Simulation summary

PrMnSi in P4/nmm, #129
functional: GGA-PBEsol
V/N: 18 Å³/atom